DFT results

crystal & symmetry & method & result \\
\hline
C$_9$H$_9$N$_3$O$_6$RbS$_2$V & P$\bar{1}$ & r2SCAN+rVV10 & conduction-band density-of-states effective mass 13 mₑ; N$_c$ at 300 K 1.2e+21 per cm³; energy separation between the two lowest conduction bands 0.00 eV; m$_h$ 7.6 mₑ; density of states effective mass of holes 7.6 mₑ; VB effective density of states at 300 K 5.3e+20 per cm³ \\
Cu4Zn3Al & I4/mmm & r2SCAN & ħω_p 8.51 eV; rms band velocity at the Fermi level 12.9 ×10⁵ m/s; interconnect figure of merit ρλ 9.08 ×10⁻¹⁶ Ω m²; lowest free-carrier plasma energy 7.93 eV; largest principal value of ω$_p$ 8.78 eV; resistivity–mean free path product along the best axis 8.43 ×10⁻¹⁶ Ω m² \\
C7H7ClN2 & Cc & r2SCAN+rVV10 & CBM effective mass 2.30 mₑ \\
CsHgF$_4$ & C2/c & r2SCAN & size of the spin moment per mercury atom with spin-orbit interaction included 0.33 μB; size of the spin moment per fluorine atom with spin-orbit interaction included 0.16 μB \\